{"compound": "OsFeLi2O6", "space_group": "R3", "method": "hybrid DFT (HSE06)", "theoretical band gap [eV]": 0.0}
{"compound": "Zn2La3Ge4", "space_group": "C2/m", "method": "DFT (r2SCAN)", "E_form [eV/atom]": -0.8}
{"compound": "Ba2Cm(BO3)2Cl", "space_group": "P21/m", "method": "r²SCAN shifted to the HSE06 gap", "absorption threshold for vertical transitions at α = 1 μm⁻¹ [eV]": 5.76, "theoretical blueshift of the absorption onset from the bandgap [eV]": 0.63, "absorption threshold for vertical transitions at α = 10 μm⁻¹ [eV]": 6.84, "absorption coefficient at 589 nm from direct transitions [per μm]": 0.00, "limiting efficiency of a 0.5-micrometre-thick solar cell based on the direct absorption spectrum [%]": 0.0}
{"compound": "ZrCuKF7", "space_group": "Cmcm", "method": "r²SCAN shifted to the HSE06 gap", "n_a(589 nm)": 1.49, "n_b(589 nm)": 1.52, "index of refraction for c-polarized light (589 nm)": 1.51}
{"compound": "La2CaO2", "space_group": "I4/mmm", "method": "r²SCAN+rVV10", "N_3d(E_F) of Ca in states/(eV·Ca atom)": 0.76, "N_5d(E_F) of La in states/(eV·La atom)": 0.40, "N_4f(E_F) of La in states/(eV·La atom)": 0.065, "N_2p(E_F) of O in states/(eV·O atom)": 0.034}
{"compound": "Pt4Co", "space_group": "I4/mmm", "method": "DFT (r2SCAN)", "shortest Co–Pt bond length [Å]": 2.63, "shortest Pt–Pt bond length [Å]": 2.73}
{"compound": "benitoite-type CdKP3O9", "method": "DFT (r2SCAN)", "⟨V_Bader⟩(K) [Å3]": 20.5, "⟨V_Bader⟩(Cd) [Å3]": 14.2, "⟨V_Bader⟩(P) [Å3]": 2.9, "⟨V_Bader⟩(O) [Å3]": 17.1}
{"compound": "ZnBaOTe", "space_group": "Cmcm", "method": "r²SCAN+rVV10", "E_form [eV/atom]": -1.8}
{"compound": "Ba2DyWO6", "space_group": "C2/m", "method": "r²SCAN+U", "spacing between the uppermost valence band and the next one of like spin [eV]": 2.28}
{"compound": "InNi2SbO6", "space_group": "R3", "method": "r²SCAN+U", "bulk modulus B_0 [GPa]": 186}
{"compound": "Bi2Pb3Te2Se4", "space_group": "R-3m", "method": "r²SCAN+rVV10", "∂E_g/∂p [meV/GPa]": -123, "theoretical dE_g/d ln V [eV]": 4.49, "theoretical direct band gap deformation potential ∂E_g,dir/∂ln V [eV]": 4.49, "bulk modulus [GPa]": 36.6}
{"compound": "RbSrNpCl6", "space_group": "P-31c", "method": "r²SCAN+U", "E_form [eV/atom]": -2.5}